With LDA, we obtain for Cd_Ag in W4Ag [I4/m] (1 in 5) (remark: doubtful: it includes the strain energy of another functional's geometry) a substitutional energy of -0.3 eV.